First-principles data

clean Cu(111) surface, one impact of a neutral 75 eV Ar atom, incident along the normal, aimed at a point 0.1 Å from the middle of the widest gap between the top atoms, on a line that passes 1.36 Å from Cu at the top and 1.47 Å from Cu at the top, slab at 0 K, depths below the host's highest atom, negative above it
functional: r²SCAN molecular dynamics
remark: one trajectory, not a mean
distance between the projectile and the closest atom at time 0.7 fs: 3.96 Å
distance between the projectile and the closest atom at time 4.1 fs: 3.36 Å
distance between the projectile and the closest atom at time 7.5 fs: 2.78 Å
distance between the projectile and the closest atom at time 11 fs: 2.24 Å
distance between the projectile and the closest atom at time 14.5 fs: 1.77 Å
distance between the projectile and the closest atom at time 18.2 fs: 1.50 Å

the gas-phase ion-pair formation e⁻ + TeH(NMe2) → TeH⁻ + NMe2⁺ (rearranged) + e⁻
functional: ωB97M-V//ωB97X-D3(BJ)
remark: not checked against measurements
thermochemical reaction threshold ΔE(0 K): 5.40 eV

an extra Sb atom in phosphosilicate glass with one P to eight Si, charge 0, mean over cells' lowest sites
functional: DFT-r2SCAN
remark: the glass is a bond-switching model
Q<sub>B</sub>(Sb): 0.98 e
total magnetisation: 1.7 μ_B

non-crystalline In-Zn oxide of metal composition In:Zn = 2:1, O atom (bonded to 2 In and 2 Zn; 3.20 Å from the defect) at an O vacancy holding two H (charge 0; as two H on metals; the missing O was bonded to 4 In; nearest metals In at 2.1 Å, In at 2.3 Å, In at 2.4 Å, In at 2.8 Å and Zn at 3.7 Å)
functional: LAK on r²SCAN geometries
remark: such values missed their lab check; a learned potential made the glass
¹⁷O quadrupolar coupling constant C_Q: -1.93 MHz

tetragonal hafnium silicate (I4<sub>1</sub>/amd), Y–Si complex (Y<sub>Hf</sub>–Si<sub>Hf</sub>), charge 0, spin 1/2, about Cs symmetry, nucleus: Hf with 8 O at 2.08 to 2.29 Å, 4.13 Å from the atom with the most spin
functional: r²SCAN on HSE06 geometries
remark: a lower, rearranged state exists
N↑ − N↓ in the atom's Voronoi cell: 0.000 electrons

cubic zinc sulfide, vacancy–N complex (Vac<sub>S</sub>–N<sub>S</sub>), in the lowest form on its migration path
functional: DFT-r2SCAN
remark: not checked against measurements
algebraically smallest eigenvalue of P<sub>ij</sub>, the elastic dipole tensor, in the +1 charge state with E<sub>F</sub> at the valence-band edge (positive if the crystal expands): -1.6 eV
median eigenvalue of P<sub>ij</sub> for q = +1 and E<sub>F</sub> = E<sub>v</sub> (positive = lattice expansion): -1.6 eV
most positive principal value of the elastic dipole tensor for charge state +1, Fermi level pinned at the VBM (positive for an expansive defect): 0.8 eV

the reaction IrCp(CO)2* → IrCp(CO)* + CO* on Ir(111)
functional: harmonic transition-state theory on r²SCAN+rVV10//rev-vdW-DF2
remark: the same calculation in rev-vdW-DF2 missed its lab check on barriers; an adsorbate's ring lies on the surface, and has nearly left its metal
log10 of the forward rate constant in s⁻¹ at 200 °C: 9.7
log10 of the forward rate constant in s⁻¹ at 300 °C: 10.4
log10 of the forward rate constant in s⁻¹ at 400 °C: 10.9

PtSSe (S-Pt-Se from the bottom) on PtS<sub>2</sub> bilayer midway between AbC AbC and AbC BcA stacking, sites lettered from the bottom, anions in capitals, strained to a common lattice
functional: optB86b-vdW
remark: not checked against measurements; sensitive to the choice of valence shells
energy difference ΔE from the AbC AbC configuration: 64.90 meV per unit cell
perpendicular distance between facing atomic planes of neighbouring layers: 2.943 Å